According to HISS, O-site N in amorphous Ga-Zn mixed oxide ([Ga]:[Zn] = 1:1) (site: O, original bond lengths: O–Ga 1.85 and 1.89 Å, O–Zn 2.12 and 2.25 Å) (remark: a learned potential made the glass; not checked against measurements, and a related check on crystals missed; one site in one model) has a ΔE for filling V_O with ½N₂ (q = 0 → -1, EF = E_CBM, negative if favorable) of -1.12 eV and a ΔE for filling V_O with ½N₂ (q = +2 → -1, EF = E_CBM, negative if favorable) of -2.88 eV.
At the HSE06 (relaxed in HSE06) level, Cl occupying the oxygen site in amorphous 3:2:1 In-Ga-Zn oxide (per-site values, averaged) (remark: a learned potential made the glass; not checked against measurements) shows a ΔE for filling V_O with ½Cl₂ (q = +2 → +1, EF = E_CBM, negative if favorable) of -1.98 eV.